Computed values

Q: What does DD-r²SCAN give for C(i) in monoclinic HfO2 (P21/c) (net spin 0 μB at charge 0 and 1 μB at charge -1, in a metastable form at charge 0) (remark: a lower electronic state was found; one charge is never the lowest (negative U); the host also self-traps holes; such barriers missed their lab check, and real ones can be far lower)?
A: The ΔE_b for hole capture, q = -1 (classical, from potential energy curves along the configuration coordinate) is 1.47 eV and the Marcus barrier for hole capture in charge state -1 is 1.10 eV.